Within r2SCAN, Ag$_{3}$CuZnBeSi$_{2}$Se$_{7}$S (P1) is found to have an enthalpy of formation of -0.49 eV/atom. MnFe$_{3}$Co$_{4}$ (Im$\bar{3}$m) was studied in r2SCAN, where its atomic volume equals 11.5 Å3/atom. CaNb3In2 (P4/mmm) was studied in r2SCAN, where its volumetric mass density equals 7.04 g/cm3, its ΔE vs. competing phases equals 81 meV/atom, its energy of cohesion equals 4.57 eV/atom and its total density of states (TDOS) at E$_{F}$ equals 0.47 per eV per atom. Sc$_{8}$MgRu$_{12}$Sn$_{3}$ (I4/mmm) was studied in r2SCAN, with independent particles, where its 365 nm k value of the film equals 2.43 and its film RI at 365 nm equals 3.70.